Calculations on AlH$_2$Cl on Mo(110) with detailed balance with unit sticking on rev-vdW-DF2 (remark: this method missed its lab check on binding energies; some starts fell apart, so it may be short-lived) yield a log10 of the desorption rate constant in s⁻¹ (200 °C) of -15.7, a log10 of the desorption rate constant in s⁻¹ (300 °C) of -10.1 and a log10 of the desorption rate constant in s⁻¹ (400 °C) of -6.2.